[r2SCAN] Mo2N6TaW3 (Cm), neutral molybdenum vacancy (site 1 of 2), 36 atoms/cell: density of states N(E) averaged over approximately E_F ± 0.4 eV = 0.369 states/eV per atom
[HSE06] B2CoMn (Pmc21), chromium dopant on a manganese site, doped with 12.5% chromium (remark: doubtful: the cell isn't fully relaxed): density of states N(E) averaged over approximately E_F ± 0.4 eV = 0.164 states/eV per atom, spin polarisation of the electronic states near the Fermi level = 35.24 %, total spin magnetic moment of the cell = 38.51 μB, maximum local spin moment = 3.555 μB
[PBEsol] delafossite PdCoO2 (R-3m), Si substituting for Co, 1 in 7: density of states N(E) averaged over approximately E_F ± 0.4 eV = 0.364 states/eV per atom
[N12] C6Ta3Ti2W (P-1), neutral tungsten on the titanium site, 24 atoms/cell: density of states N(E) averaged over approximately E_F ± 0.4 eV = 0.322 states/eV per atom
[r2SCAN] GeMn3 (I4/mmm), neutral manganese vacancy (site 2 of 2), 32 atoms/cell: density of states N(E) averaged over approximately E_F ± 0.4 eV = 0.588 states/eV per atom, spin polarisation of the electronic states near the Fermi level = -21.51 %, total spin magnetic moment of the cell = 9.576 μB, maximum local spin moment = 3.769 μB
[PBEsol] Ba2Ga3Al (Fmmm): density of states N(E) averaged over approximately E_F ± 0.4 eV = 0.665 states/eV per atom
[r2SCAN] Ca3GeN (Pm-3m), neutral N vacancy, 35-atom cell: density of states N(E) averaged over approximately E_F ± 0.4 eV = 0.593 states/eV per atom
[LDA] In3Se4 (R-3m): density of states N(E) averaged over approximately E_F ± 0.4 eV = 0.182 states/eV per atom
[SCAN] PdTiZr (P4/nmm): density of states N(E) averaged over approximately E_F ± 0.4 eV = 0.771 states/eV per atom
[LDA] moncheite (PtTe2): density of states N(E) averaged over approximately E_F ± 0.4 eV = 0.400 states/eV per atom
[HSE06+D3(BJ)] HfZr3SeTe7 (Pm), Bi substituting for Te (site 5 of 7), 1 in 14: density of states N(E) averaged over approximately E_F ± 0.4 eV = 0.196 states/eV per atom
[PBEsol] LaNi2Al3 (P6/mmm), neutral Ni-on-Al antisite, 36-atom cell: density of states N(E) averaged over approximately E_F ± 0.4 eV = 0.679 states/eV per atom
[r2SCAN] AuC2GaTi4 (P-6m2), germanium dopant on a gallium site, sublattice concentration 1/4: density of states N(E) averaged over approximately E_F ± 0.4 eV = 0.529 states/eV per atom
[optB88-vdW] AuIn3Pd12 (P4/mmm): density of states N(E) averaged over approximately E_F ± 0.4 eV = 0.805 states/eV per atom
[HSE06] Mg2Pd3Sc (P4/mmm), neutral palladium on the magnesium site, 24 atoms/cell: density of states N(E) averaged over approximately E_F ± 0.4 eV = 0.353 states/eV per atom
[r2SCAN] Ba2Mg4SbSn3 (P-4m2) (remark: doubtful): density of states N(E) averaged over approximately E_F ± 0.4 eV = 0.218 states/eV per atom
[PBEsol] Al3B10Mg2 (P6/mmm): density of states N(E) averaged over approximately E_F ± 0.4 eV = 0.103 states/eV per atom, G_Hill = 120.2 GPa, Young's modulus (Voigt–Reuss–Hill average) = 294.8 GPa, single-crystal elastic constant C11 = 559.4 GPa, single-crystal elastic constant C12 = 88.21 GPa, single-crystal elastic constant C13 = -12.13 GPa
[HSE06] A15 SiW3, neutral tungsten vacancy, 32 atoms/cell: density of states N(E) averaged over approximately E_F ± 0.4 eV = 0.353 states/eV per atom
[HSEsol] Cu2Fe2La3Si4 (Immm): density of states N(E) averaged over approximately E_F ± 0.4 eV = 0.483 states/eV per atom
[r2SCAN+SOC] ordered Sr0.5Ca0.5ZnSi (P-3m1), neutral calcium on the zinc site, 24 atoms/cell (remark: doubtful: the average over energy may be far from the value at the Fermi level itself, and can even change the other way): density of states N(E) averaged over approximately E_F ± 0.4 eV = 0.273 states/eV per atom
[PBEsol] HfP2Sc (I41/amd): density of states N(E) averaged over approximately E_F ± 0.4 eV = 0.314 states/eV per atom
[PBEsol] Ta3Te4 (P63/m): density of states N(E) averaged over approximately E_F ± 0.4 eV = 0.387 states/eV per atom, G_Hill = 47.41 GPa, Young's modulus (Voigt–Reuss–Hill average) = 116.8 GPa, single-crystal elastic constant C11 = 112.8 GPa, single-crystal elastic constant C12 = 36.21 GPa, single-crystal elastic constant C13 = 54.20 GPa
[PBEsol] Sr5Pd2In (Fmmm): density of states N(E) averaged over approximately E_F ± 0.4 eV = 0.575 states/eV per atom
[PBEsol] ordered Hf0.2Zr0.1Ti0.7Zn (I4mm): density of states N(E) averaged over approximately E_F ± 0.4 eV = 0.659 states/eV per atom, G_Hill = 54.48 GPa, Young's modulus (Voigt–Reuss–Hill average) = 142.8 GPa, ΔH_mix relative to HfZr4Zn5 (P4/mmm) and HfTi4Zn5 (P4/mmm) = 3.878 meV per atom, ν_VRH = 0.311, speed of sound (longitudinal, polycrystalline) = 5.106 km s⁻¹